r²SCAN run on YNbPd₂Sn₂ [Pmn2₁] finished: enthalpy of formation = -0.7 eV/atom
r2SCAN+U+rVV10 run on MnGe₅Cl₁₂ [C2/m] finished: enthalpy of formation = -0.9 eV/atom
r²SCAN run on CsRbGa₃ [I4/mmm] finished: enthalpy of formation = -0.2 eV/atom
r²SCAN run on Mg₃Ni₄Ge₄ [Immm] finished: enthalpy of formation = -0.3 eV/atom
r²SCAN run on Pd₃Al [I4/mcm] finished: enthalpy of formation = -0.6 eV/atom
r2SCAN+rVV10 run on Cs₂AgRuCl₆ [P3̄m1] finished: enthalpy of formation = -1.5 eV/atom
r²SCAN run on Y5Ir2Ag2 [Cmce] finished: enthalpy of formation = -0.6 eV/atom
r²SCAN run on Ti2FeIn [P4/mmm] finished: enthalpy of formation = -0.2 eV/atom
r2SCAN+rVV10 run on C₁₆H₁₅N₃S₂ [P1̄] finished: enthalpy of formation = 0.0 eV/atom
r2SCAN+rVV10 run on CaAc₄Se₇ [Cm] finished: enthalpy of formation = -2.3 eV/atom
r²SCAN run on Sr₂Pd₃ZnSn₄ [P4̄m2] finished: enthalpy of formation = -0.7 eV/atom
r²SCAN run on Zr₆InSn [P6̄m2] finished: enthalpy of formation = -0.3 eV/atom